DFT results

InGaZnO4 with an amorphous structure, O atom (bonded to 1 In, 1 Ga and 2 Zn; 2.64 Å from the defect) at an O vacancy (charge +2; the missing O was bonded to 1 In and 2 Ga; nearest metals In at 2.1 Å, Ga at 2.6 Å, Ga at 2.7 Å, Ga at 2.8 Å and Zn at 3.0 Å); LAK on r²SCAN geometries (remark: such values missed their lab check; a learned potential made the glass; includes a lasting rearrangement of the glass); quadrupole coupling C_Q of ¹⁷O 2.09 MHz